{"compound": "4H-carborundum", "system": "Mg-Ga pair (MgSi–GaSi), 4H polytype, charge -1, spin 1, on the hexagonal site of Si and the quasi-cubic site of Si, about C1 symmetry, nucleus: Si with 4 C at 1.81 to 1.89 Å, 1.81 Å from the atom with the most spin", "method": "PBEsol on HSE06 geometries", "remark": "the ground state is unsure; the isotropic part lacks core polarization", "isotropic HFCC of ²⁹Si [MHz]": 10.7, "²⁹Si anisotropic HFCC A_aniso (A∥ = A_iso + 2A_aniso) [MHz]": -0.47}
{"compound": "diamond cubic elemental silicon", "system": "F-Te pair (Fᵢ–Te_Si), charge 0, spin 1/2, about C3v symmetry, nucleus: Si with 4 Si at 2.36 Å, 4.49 Å from the atom with the most spin, mean of 3 alike", "method": "DD-PBE0 on HSE06 geometries", "remark": "the cell is far too small for this state; sensitive to the k-mesh; the isotropic part lacks core polarization", "isotropic HFCC of ²⁹Si [MHz]": -24.0, "²⁹Si anisotropic HFCC A_aniso (A∥ = A_iso + 2A_aniso) [MHz]": -0.01}